DFT results

Formula & Method & Remark & Energy of the configuration with broken surface bonds relative to the lowest-energy intact one [eV] \\
\hline
cluster of 4 Mo atoms on α-cristobalite SiO2(101) with 4.9 surface F per nm² & r2SCAN+rVV10 & this method missed its lab check; reactions weren't searched for, so a lower one may exist & -0.55 \\